DFT results

1. tetragonal Ba₂AgInO₄ (P4/mmm): r²SCAN D_calc 6.27 g/cc, energy relative to competing phases 14 meV atom⁻¹, cohesive energy Ec 4.64 eV atom⁻¹
2. CdZn3Se4 (P-43m): r²SCAN lattice thermal conductivity along the a axis at 300 K from the Boltzmann transport equation with r2SCAN 8.34 W/mK, component of the lattice thermal conductivity tensor along b at 300 K (DFT-r2SCAN, BTE) 8.34 W/mK, c-axis κ_lat at 300 K from first-principles Boltzmann transport (r²SCAN) 8.34 W/mK, Λ at κ_cum/κL = 0.5 (r2SCAN phonon BTE, 300 K) 118.8 nm, isotopically pure average lattice thermal conductivity at 300 K (r2SCAN, BTE) 8.57 W/mK, four-phonon scattering rate of heat-carrying phonons normalized to their total rate at 300 K (Boltzmann equation, r2SCAN functional) 15.4 %
3. cubic Hg₂Nb₂O₇ (Fd3̄m): r2SCANh (remark: without LO-TO splitting) highest Γ-point phonon frequency 891 cm-1
4. orthorhombic Ba₃Cu₂O₅ (Immm): r2SCAN+U calculated band gap 1.3 eV
5. BaAg3Al5 (Cmcm), (131) surface: r²SCAN specific surface energy 0.9 J m-2
6. hexagonal UIr₃B₂ (P6/mmm): time-dependent r2SCAN position of the main maximum of −Im(1/ε) in TD-DFT 31.7 eV
7. orthorhombic Nd₅Pb₂Sn₂ (Cmce): Meep, on r2SCAN contrast for dense lines and spaces on the mask 92.5 %
8. orthorhombic CuNiMnO₄ (Imma): Boltzmann equation in r2SCAN+U (remark: without scattering by electrons or spins) r2SCAN+U anisotropy ratio (max/min) of the lattice thermal conductivity at 300 K 1.86, lattice thermal conductivity along the least conductive direction at 300 K (r2SCAN+U) 5.11 W/mK, average lattice thermal conductivity at 300 K from the Boltzmann transport equation with r2SCAN+U 6.95 W/mK
9. cubic CuZr₄S₈ (F4̄3m): r²SCAN net spin moment 0.0 μB per atom
10. ZrSn4O10 (P-1): r²SCAN D_calc 6.55 g/cc, energy relative to competing phases 28 meV atom⁻¹, cohesive energy Ec 5.36 eV atom⁻¹
11. AgCoF6 (P-1), (010) surface: r²SCAN VBM depth below vacuum 8.9 eV
12. tetragonal Y₄Cu₂AuSb₈ (P4̄m2): r2SCAN+rVV10 E_form -0.8 eV atom⁻¹